Simulation summary

| Formula | Symmetry | System | Theory | Remark | Result |
|---|---|---|---|---|---|
| β-molybdenum monoboride | - | (100) surface plane, slab thickness = 4.7 Å | r2SCAN | - | mean distance to the nearest neighbour 2.022 Å; distance between the film's outermost nuclei 2.993 Å; shortest distance between two atoms 1.779 Å |
| Mo2ZrB4 | Immm | (100) surface plane, slab thickness = 7.8 Å | r2SCAN | - | mean distance to the nearest neighbour 2.035 Å; distance between the film's outermost nuclei 6.486 Å; shortest distance between two atoms 1.759 Å |
| SrRuP | P4/nmm | (100) surface, 6.0 Å film | r2SCAN | - | density of states within about 0.2 eV of the Fermi level 0.758 states/eV per atom |
| BiNa2Cs | P-3m1 | (10-10) surface plane, slab thickness = 9.7 Å | HSE06 | - | mean distance to the nearest neighbour 3.260 Å; distance between the film's outermost nuclei 9.135 Å; shortest distance between two atoms 3.025 Å |
| h-gallium telluride | - | beryllium dopant on a gallium site (Be_Ga), 25% Be-doped | HSE06+D3(BJ) | - | calculated gap between filled and empty levels 0.000 eV |
| potassium permanganate | Pnma | (001) surface plane, slab thickness = 3.7 Å | HISS | - | calculated band gap 4.26 eV |
| Ba2MgB2S6 | C2/m | neutral Ba interstitial, 33-atom cell, from the pure elements | AM05 | doubtful: it includes the strain energy of another functional's geometry | formation energy -0.92 eV |
| AlInSrGe2 | P3m1 | (11-20) surface plane, slab thickness = 6.5 Å | HSE12s | doubtful: the gap is so narrow that the bands may be crossed or inverted | calculated band gap 0.12 eV |
| Zn4Cd2S2TeSe3 | C2 | - | HSE06 | - | energy of mixing from CdZn2STe2 and CdZn2SSe2 in the C222 structure 8.890 meV/atom |
| CaRu2O6 | P-31m | neutral O vacancy, 27-atom cell | vdW-DF2 | doubtful | net spin moment of the cell 0.128 μB; largest spin moment on one atom 1.207 μB |
| Sn4SiGe5 | Cm | neutral vacant germanium site (Vac_Ge) (site 4 of 5), 30-atom cell, μ_i = μ_i(pure element) | LDA | - | formation energy 1.30 eV |
| AlCuTi4 | P4/mmm | neutral antisite aluminum on the copper sublattice (Al_Cu), cell size N_atoms = 24 | r2SCAN+rVV10 | - | density of states within about 0.4 eV of the Fermi level 0.836 states/eV per atom |
| Rb2Co2NiS4 | Fmmm | (110) surface, 9.8 Å film | PBEsol | - | work function 3.49 eV |
| CuMoTi6 | I4/mmm | (100) surface plane, slab thickness = 6.4 Å | r2SCAN | - | mean distance to the nearest neighbour 2.619 Å; distance between the film's outermost nuclei 4.214 Å; shortest distance between two atoms 2.556 Å |
| SnNi2Sb | P-6m2 | (11-20) surface plane, slab thickness = 9.8 Å | PBEsol | - | surface energy 1.34 J/m² |
| Al3Ni7 | C2/m | (010) surface plane, slab thickness = 7.3 Å | r2SCAN+rVV10 | - | surface energy 2.68 J/m² |
| NbTiSi4 | C2/m | - | PBEsol | - | elastic Debye temperature 610.8 K |
| ZrIn2Se3 | P21/m | 2D sheet, number of layers: 2 | HSE06 | - | calculated smallest direct gap 0.464 eV |
| Ru2B3 | P63/mmc | gallium dopant on a boron site (Ga_B) (3-fold site), 16.7% Ga-doped | revTPSS | - | density of states within about 0.4 eV of the Fermi level 0.313 states/eV per atom |
| PtHg | - | (110) film, about 8 Å thick, with Ag for the outermost Hg | PBEsol | - | work function 5.08 eV |
| beta-Ga2Se3 | Cc | Ni substituting for Ga (site 2 of 2), 1 in 12 | PET-OMat-S (machine-learned potential) | - | substitution energy 1.94 eV |
| Zn2BaSb2 | P-3m1 | - | r2SCAN+SOC | - | density of states within about 0.2 eV of the Fermi level 0.031 states/eV per atom |
| In3SeF7 | P3m1 | sheet, 1 layer | LDA | doubtful | electron affinity 4.85 eV |
| PtRu5 | P-62m | iridium dopant on a ruthenium site (Ir_Ru) (next to 3 Pt and 9 Ru), 1 out of 30 | r2SCAN | - | lattice constant a 4.707 Å; lattice constant c 4.310 Å; mean distance from the doped site to its 12 nearest neighbours 2.697 Å; change in volume per atom 0.162 % |